Crystal; Symmetry; Case; Method; Result; expt.
(001) alpha-cristobalite SiO2 surface; -; 7.0 Å film; DFT (PBEsol); electron affinity 4.6 eV; SiO2 (amorphous): electron affinity 0.9 eV (300 K, approximate)
tetragonal niobium carbide (NbC); I4/mmm; under +1.6% of biaxial strain in the (001) plane; LAK; density of states within about 0.4 eV of the Fermi energy 0.356 states/eV per atom; -
(010) monoclinic ZrO2 surface; -; 5.2 Å film; HSE06@PBE; electron affinity 1.4 eV; ZrO2 (phase not stated): electron affinity 2.5 eV
Fe4Co; I4/mmm; -; LDA (VWN); "density of states within about 0.2 eV of the Fermi energy 0.715 states/eV per atom; spin polarisation near the Fermi level 16.79 %; largest atomic spin magnetic moment 2.600 Bohr magnetons"; -
ilmenite-type MgGeO3; R-3; -; DFT-LDA; E_form -2.4 eV per atom; MgGeO3 (phase not stated): formation enthalpy -1208.3 kJ/mol, or -2.5046 eV/atom (298 K)
tetragonal strontium hafnium titanium oxide (Sr2HfTiO6); I4/m; -; MACE-MPA-0 (machine-learned potential); wavenumber of the lowest-lying optical phonon at the Brillouin zone centre (negative if imaginary) -39.59 cm-1; -
tetragonal cobalt boride (Co2B); I4/mcm; (101) face, 4.8 Å film; DFT (PBE); total magnetic moment per atom 0.7 Bohr magnetons per atom; -
In2GaAlN4; P3m1; neutral Al vacancy, 32-atom cell; DFT (r2SCAN); "net μ_spin per cell 3 Bohr magnetons; largest atomic spin magnetic moment 0.635 Bohr magnetons"; -